crystal  symmetry  method  remark  energy of mixing from PbS and SnS in the Fm-3m structure [meV/atom]
PbS₄Sn₃  No. 221  DFT (PBEsol)  doubtful: the cell and its end members may not have kept one structure  6.042
PbS₂Sn  No. 123  r2SCAN meta-GGA  doubtful: the cell and its end members may not have kept one structure  8.079